Simulation summary

Within LAK on r2SCAN geometries, an O atom (bonded to 1 In, 1 Ga and 1 Zn; 2.00 Å from the defect) at interstitial H (charge +1; as a hydroxyl; nearest metals Ga at 2.3 Å, Zn at 2.5 Å, In at 2.6 Å, Ga at 2.8 Å and Zn at 3.4 Å) in amorphous InGaZnO₄ with a low mass density of 5.24 g cm⁻³ (remark: such values missed their lab check; a learned potential made the glass; includes a lasting rearrangement of the glass) is found to have a quadrupole coupling C_Q of ¹⁷O of 3.88 MHz.